Simulation summary

trigonal Ta$_2$TiC$_3$ (P$\bar{3}$m1) | TM | near-Fermi-level density of states (DOS, window half-width ≈ 0.4 eV): 0.305 states/eV per atom
tetragonal La$_5$PSb$_4$ (I4/mmm), (110) surface plane, 12.7 Å thick film | DFT (LDA) (remark: doubtful: it includes the strain energy of another functional's geometry) | E$_{surf}$: 0.63 J/m2
orthorhombic In$_5$Ga$_3$P$_6$Sb$_2$ (Fmm2) | hybrid DFT (HSE06) | calculated largest energy gap near the Fermi level: 1.070 eV | calculated ε(lowest unoccupied) − ε(highest occupied): 1.070 eV
tetragonal Mo$_2$RuNi (P4/mmm), Cu at the Ni position (Cu$_{\mathrm{Ni}}$), substitution level 1/8 | DFT-PBEsol | near-Fermi-level density of states (DOS, window half-width ≈ 0.4 eV): 0.693 states/eV per atom
orthorhombic CaZnS$_2$ (Pmmn) | WC | volume: 19.2 A^3/atom
Sr2AgBi (Fm-3m), (110) surface, 14.0 Å film | r2SCAN+D4 | E$_{surf}$: 0.59 J/m2
trigonal BaMnWO$_6$ (P312) | DFT-PBEsol | enthalpy of formation: -2.36 eV atom⁻¹
monoclinic SnGe$_6$Si (Cm), Sb at the Ge position (Sb$_{\mathrm{Ge}}$) (site 4 of 12), substitution level 1/36 | DFT (r2SCAN) | near-Fermi-level density of states (DOS, window half-width ≈ 0.4 eV): 0.129 states/eV per atom
monoclinic CsAuTeSe$_2$ (C2/c), (001) surface plane, 7.3 Å thick film | PBEsol+D3 | ionization energy: 4.52 eV
Hf5Pt3 (I4/mcm), neutral Pt-on-Hf antisite (4-fold site), 32-atom cell | DFT-PBEsol | near-Fermi-level density of states (DOS, window half-width ≈ 0.4 eV): 1.010 states/eV per atom
trigonal Bi$_3$TeS$_2$ (P$\bar{3}$m1), neutral S monovacancy (V$_{\mathrm{S}}$) (6-fold site), 48-atom supercell, elemental reference states | rVV10 | energy of formation: 2.22 eV
rhombohedral La$_2$Y$_3$ (R$\bar{3}$m), (11$\bar{2}$0) surface plane, 7.2 Å thick film | HSE12 (remark: doubtful: it includes the strain energy of another functional's geometry) | E$_{surf}$: 0.98 J/m2
tetragonal ScHfIr$_2$ (P4/mmm), Ag at the Ir position (Ag$_{\mathrm{Ir}}$), substitution level 1/16 | r2SCAN+rVV10 | substitution energy E$_{sub}$: 1.83 eV
ZrTiCSe (P63mc), neutral Ti-on-Zr antisite, 32-atom cell, from the pure elements | hybrid DFT (HSE06) (remark: doubtful: it includes the strain energy of another functional's geometry) | energy of formation: 0.57 eV
rhombohedral ZnSe (R3m), (11$\bar{2}$0) surface plane, 4.0 Å thick film | hybrid DFT (HSE06) | calculated direct band gap: 3.718 eV [experiment: bulk ZnSe (cubic, F-43m): band gap 2.6 eV]
cubic Te (Pm$\bar{3}$m), In on a lattice site (In$_{\mathrm{Te}}$), substitution level 1/64 | DFT (r2SCAN) | near-Fermi-level density of states (DOS, window half-width ≈ 0.4 eV): 0.566 states/eV per atom
Ti4CrWGa4 (P4/m) | TPSS | magnetic moment per atom: 0.26 Bohr magnetons per atom
orthorhombic Ti$_2$WMoS$_8$ (Imm2), neutral S monovacancy (V$_{\mathrm{S}}$) (site 1 of 4), 24-atom supercell, elemental reference states | optB88-vdW (remark: doubtful: it includes the strain energy of another functional's geometry) | energy of formation: 3.63 eV
NbVO5 (Pnma), Hf substituting for V, 1 in 4 | vdW-DF-C09 (remark: doubtful) | total magnetic moment per cell: 0.498 Bohr magnetons | highest spin magnetic moment among all atomic sites: 0.056 Bohr magnetons
rhombohedral Cr$_2$Ti$_2$WC$_5$ (R$\bar{3}$m), Mo at the W position (Mo$_{\mathrm{W}}$), substitution level 1/4 | PET-OMat-S (machine-learned potential) | substitution energy E$_{sub}$: -0.24 eV
monoclinic Mg$_3$ZnO$_4$ (C2/c) | DD-PBE0 | calculated largest energy gap near the Fermi level: 6.431 eV | calculated ε(lowest unoccupied) − ε(highest occupied): 6.431 eV
YAg7Al5 (C2), neutral Ag-on-Al antisite (site 1 of 3), 26-atom cell, from the pure elements | DFT (r2SCAN) | energy of formation: -0.01 eV
orthorhombic Mo$_4$AgCuAl$_{10}$ (Pmmm), neutral Al-on-Mo antisite (Al$_{\mathrm{Mo}}$) (site 1 of 3), 32-atom supercell, elemental reference states | DFT (r2SCAN) | energy of formation: 2.09 eV
rhombohedral Zr$_2$VAl$_3$ (R$\bar{3}$m), Zn at the Al position (Zn$_{\mathrm{Al}}$), substitution level 1/12 | DFT (r2SCAN) | unit cell dimension a: 5.295 angstrom | lattice constant c: 12.99 angstrom | doped-site bond distance d$_{avg}$, averaged over the 6 nearest neighbours: 2.635 angstrom | per-atom volume change ΔV/V$_0$: -0.521 %